| Compound | Symmetry | Theory | avg. NN distance at the Zn site (12 neighbors) [angstrom] |
|---|---|---|---|
| Zr2Zn | C2/m | r2SCAN | 3.044 |
| ZnAsP | Cm | PBEsol | 3.026 |